Computed values

AlGa2InSb4 (Amm2) by r2SCAN+D3(BJ)-ATM -> formation energy -0.2 eV per atom
AlGaNa2S3Te (P1) by DFT (LDA) -> electron effective mass 0.25 electron masses
L1₂-ordered AgPt3, [110] axis strained uniaxially by +1% by DFT (r2SCAN) (remark: doubtful) -> density of states within about 0.2 eV of the Fermi level 0.884 states/eV per atom
AgAsIn2S2 (I-4m2), at 2 GPa by DFT (r2SCAN) -> lowest optical phonon at the zone centre (negative if imaginary) 31.69 cm⁻¹
AgNaS (Cmme) by DFT (LDA) -> electron effective mass 0.34 electron masses
AlAsIn2P2 (I-4m2) by DFT (LDA) -> volume 24 Å³ per atom
HNbS2 (R3m) by HSE06+D3(BJ) -> volume 14 Å³ per atom
NbZrCN (R3m) by TM -> formation energy -1.2 eV per atom